Computed values

Ni7PdSi8 (P-1), interstitial B by r²SCAN => binding energy of one added B atom -2.15 eV, volume that one added B atom takes up 10.0 Å³, change of the cell's net moment with one B atom added 0.00 μB
Zr2InN (P63/mmc), interstitial B by r²SCAN => binding energy of one added B atom -1.78 eV, volume that one added B atom takes up 5.0 Å³, change of the cell's net moment with one B atom added 0.00 μB